DFT results

Calculations on ScV3NiN5 (Amm2) with MACE-MPA-0 (machine-learned potential) (remark: doubtful: the cell and its end members may not have kept one structure) yield an enthalpy of mixing ΔH_mix from the P4/mmm end members ScV4N5 and ScNi4N5 of -59.27 meV/atom.